According to r2SCAN, wurtzite ZnSe (space group P63mc) (+1% uniaxial strain along [11-20], other dimensions held) has a mean distance to the closest neighbouring atom of 2.459 Å, a smallest first-neighbour distance of zinc of 2.459 Å and a longest Zn–X distance (X = first-shell neighbor) of 2.463 Å. According to PBEsol, LaIrAl3 (space group I4mm, No. 107) (cell parameters taken from LaIrGa3) has a mean distance to the closest neighbouring atom of 2.588 Å and a d_avg (Al site to first-shell neighbours) of 2.609 Å. According to HSE06, CdZn2In2O6 (space group R3m, No. 160) ((11-20) biaxial strain, ε∥ = +3%, ε⊥ = 0) has a mean distance to the closest neighbouring atom of 2.080 Å, a smallest first-neighbour distance of oxygen of 1.988 Å and a longest O–X distance (X = first-shell neighbor) of 2.252 Å. At the r2SCAN level, Ta5V (space group P4/mmm, No. 123) (uniaxial [110] strain of +3%, laterally clamped) shows a mean distance to the closest neighbouring atom of 2.803 Å, a smallest first-neighbour distance of tantalum of 2.757 Å and a longest Ta–X distance (X = first-shell neighbor) of 3.382 Å. According to r2SCAN, ordered AgAlS0.5Te0.5Se (space group C2, No. 5) ((001) biaxial strain, ε∥ = +1%, ε⊥ = 0) has a mean distance to the closest neighbouring atom of 2.432 Å, a smallest first-neighbour distance of silver of 2.570 Å and a longest Ag–X distance (X = first-shell neighbor) of 2.800 Å. At the r2SCAN level, Sr3PbS4 (space group Pmmm, No. 47) (cell parameters taken from Sr3PbSe4) shows a mean distance to the closest neighbouring atom of 3.122 Å and an avg. NN distance at the S site (6 neighbors) of 3.128 Å. According to r2SCAN, ordered AuIn0.5Al0.5SSe (space group C2, No. 5) ((010) biaxial strain, ε∥ = -3%, ε⊥ = 0) has a mean distance to the closest neighbouring atom of 2.346 Å. According to HSE06, AuIrO2 (space group P63/mmc, No. 194) (cell parameters taken from AuAlO2) has a mean distance to the closest neighbouring atom of 1.981 Å and an avg. NN distance at the Ir site (6 neighbors) of 1.979 Å. According to r2SCAN, Y2CuAu (space group Fm-3m, No. 225) (cell parameters taken from Y2CuGa) has a mean distance to the closest neighbouring atom of 3.056 Å and an avg. NN distance at the Au site (8 neighbors) of 3.056 Å. At the r2SCAN level, ZnPd5Al4 (space group P4/mmm, No. 123) (cell parameters taken from MgPd5Al4) shows a mean distance to the closest neighbouring atom of 2.649 Å and an avg. NN distance at the Zn site (14 neighbors) of 2.860 Å. According to r2SCAN, ordered In0.2Ga0.8Sb (space group Imm2, No. 44) (cell parameters taken from InAl4Sb5) has a mean distance to the closest neighbouring atom of 2.684 Å and an avg. NN distance at the Ga site (4 neighbors) of 2.679 Å. At the HSE06 level, YCd2SbO6 (space group R3) (+2.25% shear strain between [0001] and [11-20]) shows a mean distance to the closest neighbouring atom of 2.053 Å, a smallest first-neighbour distance of yttrium of 2.194 Å and a longest Y–X distance (X = first-shell neighbor) of 2.332 Å. At the PBEsol level, WPt2Al (space group P4/mmm, No. 123) (cell parameters taken from WRh2Al) shows a mean distance to the closest neighbouring atom of 2.602 Å and an avg. NN distance at the Pt site (12 neighbors) of 2.701 Å. At the r2SCAN+rVV10 level, rhombohedral graphite (C) (space group R-3m, No. 166) (+2.25% shear, axes [1-100] and [11-20]) shows a mean distance to the closest neighbouring atom of 1.408 Å, a smallest first-neighbour distance of carbon of 1.408 Å and a longest C–X distance (X = first-shell neighbor) of 1.427 Å. At the r2SCAN level, LaNi2PC (space group Cmcm) (on the lattice of LaNi2PN) shows a mean distance to the closest neighbouring atom of 2.130 Å and an avg. NN distance at the C site (2 neighbors) of 1.933 Å. At the PBEsol level, Sb3GaS3Se3 (space group R3) (on the lattice of In3GaS3Se3) shows a mean distance to the closest neighbouring atom of 2.517 Å and an avg. NN distance at the Sb site (6 neighbors) of 2.721 Å.